Computed values

NiCp(NO) adsorbed on Si-terminated NiSi2(111) precovered with 15.6 Si per nm², 1.15 nm² cell; rev-vdW-DF2 (remark: the surface itself rearranges); length of the N–O bond in the adsorbed state 1.50 Å